Calculated properties

La2RhTl8 (space group P4/mmm) / r2SCAN meta-GGA / bare plasma frequency ωpl: 4.13 eV / rms band velocity at the Fermi level: 6.26 ×10⁵ m/s / resistivity–mean free path product (ρλ): 19.1 ×10⁻¹⁶ Ω m² / ωp,min: 3.39 eV / largest principal value of ωp: 4.45 eV / product of resistivity and electron mean free path along the most favourable axis: 16.8 ×10⁻¹⁶ Ω m²
Ag3BiO4 (space group P-43n) / r2SCAN meta-GGA / bare plasma frequency ωpl: 2.08 eV / rms band velocity at the Fermi level: 2.21 ×10⁵ m/s / resistivity–mean free path product (ρλ): 28.2 ×10⁻¹⁶ Ω m²
IrMn2O6 (space group Pnnm, no. 58) / r2SCAN+U / bare plasma frequency ωpl: 0.30 eV / rms band velocity at the Fermi level: 1.18 ×10⁵ m/s / resistivity–mean free path product (ρλ): 734 ×10⁻¹⁶ Ω m² / ωp,min: 0.29 eV / largest principal value of ωp: 0.31 eV / product of resistivity and electron mean free path along the most favourable axis: 718 ×10⁻¹⁶ Ω m²
SrPd2Pt3 (space group P6/mmm) / r2SCAN meta-GGA / bare plasma frequency ωpl: 4.77 eV / rms band velocity at the Fermi level: 5.42 ×10⁵ m/s / resistivity–mean free path product (ρλ): 12.5 ×10⁻¹⁶ Ω m² / ωp,min: 4.56 eV / largest principal value of ωp: 5.17 eV / product of resistivity and electron mean free path along the most favourable axis: 9.48 ×10⁻¹⁶ Ω m²
RhAuAl2 (space group Amm2) / r2SCAN meta-GGA / bare plasma frequency ωpl: 5.48 eV / rms band velocity at the Fermi level: 7.23 ×10⁵ m/s / resistivity–mean free path product (ρλ): 12.9 ×10⁻¹⁶ Ω m² / ωp,min: 5.26 eV / largest principal value of ωp: 5.72 eV / product of resistivity and electron mean free path along the most favourable axis: 11.9 ×10⁻¹⁶ Ω m²
Cr5WV6 (space group Cmmm, no. 65) / r2SCAN meta-GGA / bare plasma frequency ωpl: 5.33 eV / rms band velocity at the Fermi level: 3.68 ×10⁵ m/s / resistivity–mean free path product (ρλ): 7.05 ×10⁻¹⁶ Ω m² / ωp,min: 4.83 eV / largest principal value of ωp: 6.15 eV / product of resistivity and electron mean free path along the most favourable axis: 5.37 ×10⁻¹⁶ Ω m²
Rh4Hf3As4 (space group Pm, no. 6) / r2SCAN meta-GGA / bare plasma frequency ωpl: 2.06 eV / rms band velocity at the Fermi level: 2.00 ×10⁵ m/s / resistivity–mean free path product (ρλ): 26.1 ×10⁻¹⁶ Ω m² / ωp,min: 1.61 eV / largest principal value of ωp: 2.62 eV / product of resistivity and electron mean free path along the most favourable axis: 18.2 ×10⁻¹⁶ Ω m²
Mg5Ag3In (space group P63/mcm) / r2SCAN meta-GGA / bare plasma frequency ωpl: 5.93 eV / rms band velocity at the Fermi level: 10.3 ×10⁵ m/s / resistivity–mean free path product (ρλ): 15.5 ×10⁻¹⁶ Ω m² / ωp,min: 5.80 eV / largest principal value of ωp: 6.19 eV / product of resistivity and electron mean free path along the most favourable axis: 13.9 ×10⁻¹⁶ Ω m²
GaSr (space group P-1, no. 2) / r2SCAN meta-GGA / bare plasma frequency ωpl: 2.41 eV / rms band velocity at the Fermi level: 3.42 ×10⁵ m/s / resistivity–mean free path product (ρλ): 30.8 ×10⁻¹⁶ Ω m² / ωp,min: 2.09 eV / largest principal value of ωp: 2.67 eV / product of resistivity and electron mean free path along the most favourable axis: 25.0 ×10⁻¹⁶ Ω m²
In3Zr5 (space group Fmmm, no. 69) / r2SCAN meta-GGA / bare plasma frequency ωpl: 1.95 eV / rms band velocity at the Fermi level: 2.01 ×10⁵ m/s / resistivity–mean free path product (ρλ): 28.8 ×10⁻¹⁶ Ω m² / ωp,min: 1.65 eV / largest principal value of ωp: 2.36 eV / product of resistivity and electron mean free path along the most favourable axis: 21.9 ×10⁻¹⁶ Ω m²
MgNi2Sn (space group Fm-3m) / r2SCAN meta-GGA / bare plasma frequency ωpl: 6.54 eV / rms band velocity at the Fermi level: 7.03 ×10⁵ m/s / resistivity–mean free path product (ρλ): 8.23 ×10⁻¹⁶ Ω m²
RuZrCa2O6 (space group P21/c, no. 14) / r2SCAN meta-GGA / bare plasma frequency ωpl: 0.54 eV / rms band velocity at the Fermi level: 1.18 ×10⁵ m/s / resistivity–mean free path product (ρλ): 239 ×10⁻¹⁶ Ω m² / ωp,min: 0.49 eV / largest principal value of ωp: 0.58 eV / product of resistivity and electron mean free path along the most favourable axis: 197 ×10⁻¹⁶ Ω m²
Ni20Zr3B6 (space group Fm-3m, no. 225) / r2SCAN meta-GGA / bare plasma frequency ωpl: 2.47 eV / rms band velocity at the Fermi level: 1.87 ×10⁵ m/s / resistivity–mean free path product (ρλ): 16.4 ×10⁻¹⁶ Ω m²
CsAuTl (space group P21/c) / r2SCAN meta-GGA / bare plasma frequency ωpl: 2.00 eV / rms band velocity at the Fermi level: 3.42 ×10⁵ m/s / resistivity–mean free path product (ρλ): 45.0 ×10⁻¹⁶ Ω m² / ωp,min: 1.62 eV / largest principal value of ωp: 2.31 eV / product of resistivity and electron mean free path along the most favourable axis: 35.2 ×10⁻¹⁶ Ω m²
PaCeCa2P4 (space group P2/m, no. 10) / r2SCAN meta-GGA / bare plasma frequency ωpl: 0.82 eV / rms band velocity at the Fermi level: 1.30 ×10⁵ m/s / resistivity–mean free path product (ρλ): 136 ×10⁻¹⁶ Ω m² / ωp,min: 0.71 eV / largest principal value of ωp: 0.90 eV / product of resistivity and electron mean free path along the most favourable axis: 111 ×10⁻¹⁶ Ω m²
Y2Pd4In3 (space group Cmce) / r2SCAN meta-GGA / bare plasma frequency ωpl: 3.77 eV / rms band velocity at the Fermi level: 4.73 ×10⁵ m/s / resistivity–mean free path product (ρλ): 17.4 ×10⁻¹⁶ Ω m² / ωp,min: 3.59 eV / largest principal value of ωp: 3.98 eV / product of resistivity and electron mean free path along the most favourable axis: 16.8 ×10⁻¹⁶ Ω m²